Calculated properties

F₂O₂U, S dopant on a F site in a sheet, site fraction 1/14 | DFT (r2SCAN) (remark: doubtful: the result may have an error that comes from the set-up or the analysis) | ionization energy 8.8 eV